Na4CdAs2 (R-3m, #166) by r²SCAN → volume 28.3 Å³ per atom
Cs5AuCl4 (C2/m, #12) by GGA-PBEsol (remark: doubtful) → electron effective mass 1.10 electron masses
Fe4CoNi15 (P4/mmm, #123), external pressure of 6 GPa by GGA-PBEsol → magnetic moment 1.12 μB per atom
Sn5S6 (R-3m) by SCAN+rVV10 (remark: doubtful: it includes the strain energy of another functional's geometry) → formation energy -0.41 eV per atom
Ta2Si3C2Ge3 (R3m) by r²SCAN → volume 16.4 Å³ per atom
CdHgZn2S4 (I-42m), +1% uniaxial strain along [001] by r²SCAN → computed smallest direct gap 1.382 eV
Li4PtO4 (I4/m, #87) by r²SCAN → volume 9.8 Å³ per atom
CrSn2 (Fddd, #70) by r2SCAN+rVV10 → formation energy 0.25 eV per atom